r2SCAN meta-GGA run on InTlF6 in P-31c, no. 163 finished: mean Bader basin volume (Tl) = 14.8 Å³, mean Bader basin volume (In) = 11.2 Å³, mean Bader basin volume (F) = 15.6 Å³
r2SCAN meta-GGA run on ordered Hf0.75Ti0.25Zn3 in P4/mmm, no. 123 finished: mean Bader basin volume (Hf) = 14.8 Å³, mean Bader basin volume (Ti) = 11.3 Å³, mean Bader basin volume (Zn) = 16.2 Å³
r2SCAN meta-GGA run on antiperovskite ZnMn3N in Pm-3m, no. 221 finished: mean Bader basin volume (Mn) = 11.7 Å³, mean Bader basin volume (Zn) = 16.4 Å³, mean Bader basin volume (N) = 9.6 Å³
r2SCAN meta-GGA run on Ni2ScSi2 in I4/mmm, no. 139 finished: mean Bader basin volume (Sc) = 10.9 Å³, mean Bader basin volume (Ni) = 13.7 Å³, mean Bader basin volume (Si) = 15.2 Å³
r2SCAN meta-GGA run on CuIr2Nb in I4/mmm, no. 139 finished: mean Bader basin volume (Nb) = 11.5 Å³, mean Bader basin volume (Ir) = 17.8 Å³, mean Bader basin volume (Cu) = 10.7 Å³
r2SCAN meta-GGA run on Ga3Cm(BO3)4 in R32, no. 155 finished: mean Bader basin volume (Ga) = 6.9 Å³, mean Bader basin volume (Cm) = 16.7 Å³, mean Bader basin volume (B) = 1.4 Å³, mean Bader basin volume (O) = 12.7 Å³
r2SCAN meta-GGA run on Ga2RuMg3 in Immm, no. 71 finished: mean Bader basin volume (Mg) = 6.8 Å³, mean Bader basin volume (Ru) = 27.1 Å³, mean Bader basin volume (Ga) = 29.4 Å³
r2SCAN+U+rVV10 run on Mn(H2SO4)2(HSO4)2 in P21/c finished: mean Bader basin volume (Mn) = 9.9 Å³, mean Bader basin volume (H) = 1.3 Å³, mean Bader basin volume (S) = 3.5 Å³, mean Bader basin volume (O) = 16.2 Å³
r2SCAN+rVV10 run on ordered Rb0.5Na0.5AgSe in P-3m1, no. 164 finished: mean Bader basin volume (Rb) = 27.4 Å³, mean Bader basin volume (Na) = 8.9 Å³, mean Bader basin volume (Ag) = 23.8 Å³, mean Bader basin volume (Se) = 32.5 Å³
r2SCAN meta-GGA run on Ir4YCa in F-43m, no. 216 finished: mean Bader basin volume (Ca) = 11.9 Å³, mean Bader basin volume (Y) = 14.2 Å³, mean Bader basin volume (Ir) = 20.2 Å³
r2SCAN meta-GGA run on Sc3PSe2 in C2/m finished: mean Bader basin volume (Sc) = 11.1 Å³, mean Bader basin volume (P) = 27.6 Å³, mean Bader basin volume (Se) = 29.2 Å³
r2SCAN meta-GGA run on AgGa4Al in C2/c finished: mean Bader basin volume (Ag) = 19.3 Å³, mean Bader basin volume (Ga) = 18.5 Å³, mean Bader basin volume (Al) = 13.5 Å³
r2SCAN+rVV10 run on Bi4Ca3 in Cmcm, no. 63 finished: mean Bader basin volume (Ca) = 15.9 Å³, mean Bader basin volume (Bi) = 43.9 Å³
r2SCAN meta-GGA run on RhBaGe2 in Cmcm, no. 63 finished: mean Bader basin volume (Ba) = 25.3 Å³, mean Bader basin volume (Rh) = 21.7 Å³, mean Bader basin volume (Ge) = 22.2 Å³
r2SCAN+U run on VMgBaF7 in P2_1/c, no. 14 finished: mean Bader basin volume (Ba) = 23.4 Å³, mean Bader basin volume (Mg) = 4.5 Å³, mean Bader basin volume (V) = 7.8 Å³, mean Bader basin volume (F) = 13.6 Å³
r2SCAN+U+rVV10 run on VNaRb2Br6 in Fm-3m, no. 225 finished: mean Bader basin volume (Rb) = 30.1 Å³, mean Bader basin volume (Na) = 8.7 Å³, mean Bader basin volume (V) = 10.1 Å³, mean Bader basin volume (Br) = 38.1 Å³